Calculated properties

C6Cl4O2 (P21/c, no. 14), (001) in-plane biaxial strain of +0.75% by HSE06+D3 -> calculated band gap 2.59 eV
CrTi5HfN7 (R3m, no. 160) by DFT-PBEsol -> formation energy -1.70 eV/atom
Ba5N2SeS (Cm, no. 8) by GLLB-SC -> electron effective mass 0.58 m_e
Bi2Sb2STe5 (R3m), +1% uniaxial strain along [11-20] by rev-vdW-DF2 (remark: doubtful: the gap is so narrow that the bands may be inverted) -> electron effective mass 0.16 m_e
In4SiO8 (C2/m, no. 12) by DFT-r2SCAN -> mean distance from the In site to its first shell of neighbours 2.338 Å
titanium(IV) selenide (P63/mmc, no. 194) by PBEsol+DMFT -> largest lasting moment of a d shell in the paramagnet 0.037 μB, largest instantaneous moment of a d shell 1.468 μB, mass enhancement of the quasiparticles 1.086
Ag3SO4F (P-43m, no. 215), (001) in-plane biaxial strain of -2.4% by DFT-r2SCAN -> electron effective mass 0.43 m_e
Li8TeSe3O16 (P2, no. 3) by DSH -> calculated band gap 6.14 eV
Nb3HfO8 (Pmmm, no. 47) by MACE-MPA-0 (machine-learned potential) -> shear modulus (Hill average) 71.75 GPa, Young's modulus (Hill average) 194.0 GPa, Poisson's ratio (Hill average) 0.352, longitudinal speed of sound in a polycrystal 6.939 km/s, transverse speed of sound in a polycrystal 3.318 km/s, elastic Debye temperature 479.6 K
B6As5Sb (Pm) by DFT (LDA) -> volume 14.1 Å³/atom
KGaBr6 (P1) by DFT-r2SCAN -> longest distance from K to its first shell of neighbours 3.885 Å
RbLiGeF6 (P312) by DFT-r2SCAN -> volume 15.3 Å³/atom
C8H8N2S2 (C2/c, no. 15), at 3 GPa by r2SCAN+rVV10 (remark: doubtful) -> hole mass (harmonic mean over directions) 1.694 m_e
Ca2In (P-62m, no. 189), keeping the Sr2In lattice by PET-OMAD-S (machine-learned potential) -> shear modulus (Hill average) 9.10 GPa, Young's modulus (Hill average) 22.14 GPa, elastic constant C11 23.54 GPa, elastic constant C12 7.62 GPa, elastic constant C13 9.49 GPa, elastic constant C33 17.58 GPa
ordered Hf0.5Zr0.5VSeTe3 (Pm, no. 6) by rev-vdW-DF2 -> calculated band gap 0.00 eV
C6Br6 (P21/c, no. 14), (100) in-plane biaxial strain of -1.5% by r2SCAN+D3(BJ) -> hole mass (harmonic mean over directions) 1.953 m_e, energy relative to the unstrained cell 0.734 meV/atom, mean in-plane stress, positive in tension -0.374 GPa
ordered In0.4Al0.6P (R3m, no. 160), (0001) in-plane biaxial strain of +1% by TPSS -> electron effective mass 0.36 m_e
Ga4Al3N3As4 (Imm2, no. 44), (010) biaxial strain, ε∥ = +3%, ε⊥ = 0 by DFT (LDA) -> calculated band gap 0.00 eV
V4WRu (P4/mmm, no. 123) by DFT-r2SCAN -> calculated band gap 0.00 eV
ScAuSn (Pnma) by AM05 -> density of states within about 0.4 eV of the Fermi level 0.596 states/eV per atom
ZrSnS2Se2 (P3m1, no. 156) by r2SCAN+D3(BJ) -> volume 24.3 Å³/atom
K2AgAuSe2 (P-6m2, no. 187) by MGGAC -> calculated band gap 0.00 eV
TiRh2Al5 (P2/m, no. 10) by r2SCAN+rVV10 -> volume 14.5 Å³/atom
Zr2Ti2C3 (C2/m, no. 12) by SCAN+rVV10 (remark: doubtful: it includes the strain energy of another functional's geometry) -> formation energy -0.97 eV/atom
ordered Sn0.5Ge0.5Se0.5Te0.5 (R3m, no. 160) by r2SCAN+rVV10 -> lattice constant a 4.190 Å, lattice constant c 42.98 Å, density 6.068 g/cm³, mean distance to the nearest neighbour 2.844 Å
Cd4Zn3S2Se5 (R3m, no. 160) by DFT-PBEsol -> volume 19.9 Å³/atom
ZrV2N (Cmmm, no. 65) by PET-OMAD-S (machine-learned potential) -> lowest optical phonon at the zone centre (negative if imaginary) 189.3 cm⁻¹
MoW6Al (R-3m, no. 166) by DFT-HSE06 -> lowest optical phonon at the zone centre (negative if imaginary) 115.7 cm⁻¹
MoSn2O6 (P42/mnm, no. 136) by DFT-r2SCAN -> onset of strong absorption (10 per μm) 3.397 eV, reflectance at 589 nm 15.62 %, refractive index at 589 nm 2.306, refractive index at 193 nm 2.049, extinction coefficient at 193 nm 0.774
Ti5Ir4Al (P4/mmm, no. 123) by PET-OMat-S (machine-learned potential) -> elastic constant C11 148.6 GPa, elastic constant C12 259.0 GPa, elastic constant C13 125.3 GPa, elastic constant C33 304.2 GPa, elastic constant C44 68.87 GPa
Ti4MnAu3 (P4/mmm) by PBEsol+DMFT -> calculated band gap 0.00 eV
CoFe (Pmma, no. 51) by mBEEF (remark: not the ground state) -> density of states within about 0.2 eV of the Fermi level 1.032 states/eV per atom, mean Fermi velocity 2.649 10⁵ m/s, spin polarisation near the Fermi level -75.41 %, largest spin moment on one atom 2.629 μB [observed: Fe0.5Co0.5 (B2, Pm-3m): ordered moment 3 μB (for Fe, ordered alloy, approximate value, polarised neutron diffraction)]